When the aqueous reaction HF + SiHF(OH)2 → SiF2(OH)2 + H2 (undissociated molecules at 1 mol/L in pure water, no explicit solvent) is calculated with DLPNO-CCSD(T)/CBS//B3LYP-D4 plus ωB97M-V/SMD solvation (remark: checked against only a few measurements; the continuum hydrates HF too weakly), the reaction free energy at 25 °C is -116.6 kJ mol⁻¹.
We ran PBE0-D3(BJ)/SMD//B3LYP-D4 on the aqueous reaction HOOCCOOH + Sn(OH)3(OIn(OH)2(H2O)) → Sn(OH)3(OC(O)(C(O)(OH))) + In(OH)3(H2O) (un-ionized molecules at 1 M in pure water, without explicit solvation) (remark: checked against only a few measurements) and found that its reaction free energy at 25 °C is -1.7 kJ mol⁻¹.
When the aqueous reaction CH3COOH + Ga(OH)2(PH2)(H2O) → Ga(OH)2(OC(O)(CH3))(H2O) + PH3 (un-ionized molecules at 1 M in pure water, without explicit solvation) is calculated with ωB97M-V/SMD//B3LYP-D4 (remark: checked against only a few measurements), the reaction free energy at 25 °C is -33.5 kJ mol⁻¹ and the change in electronic energy on reaction is -32.6 kJ mol⁻¹.
We ran PBE0-D3(BJ)/SMD//B3LYP-D4 on the aqueous reaction SiF2(NH2)(NHSiH3) + H3PO4 → SiH3(NH2) + SiF2(NH2)(OP(O)(OH)2) (undissociated molecules at 1 mol/L in pure water, no explicit solvent) (remark: checked against only a few measurements) and found that its reaction free energy at 25 °C is -17.1 kJ mol⁻¹.
We ran DLPNO-CCSD(T)/CBS//B3LYP-D4 plus ωB97M-V/SMD solvation on the aqueous-phase reaction with reactants H3PO4 + Ge(OH)3(OGeF(OH)2) and products P(O)(OH)2(OGeF(OH)2) + Ge(OH)4 (un-ionized molecules at 1 M in pure water, without explicit solvation) (remark: checked against only a few measurements) and found that its reaction free energy at 25 °C is 3.0 kJ mol⁻¹.
We ran r2SCAN-D4/SMD//B3LYP-D4 on the aqueous reaction HF + Si(OSiH3)3(OP(O)(OH)2) → SiF(OSiH3)2(OP(O)(OH)2) + SiH3(OH) (undissociated molecules at 1 mol/L in pure water, no explicit solvent) (remark: checked against only a few measurements; the continuum hydrates HF too weakly) and found that its reaction free energy at 25 °C is -27.0 kJ mol⁻¹.
When the reaction Cl2 + In(OH)2(PH2)(H2O) → PH2Cl + InCl(OH)2(H2O) in aqueous solution (un-ionized molecules at 1 M in pure water, without explicit solvation) is calculated with ωB97M-V/SMD//B3LYP-D4 (remark: checked against only a few measurements), the reaction free energy at 25 °C is -253.8 kJ mol⁻¹ and the change in electronic energy on reaction is -252.9 kJ mol⁻¹.
We ran ωB97M-V/C-PCM//B3LYP-D4 on the aqueous reaction HF + SiH(SiH3)3 → SiHF(SiH3)2 + SiH4 (undissociated molecules at 1 mol/L in pure water, no explicit solvent) (remark: checked against only a few measurements) and found that its reaction free energy at 25 °C is -93.7 kJ mol⁻¹.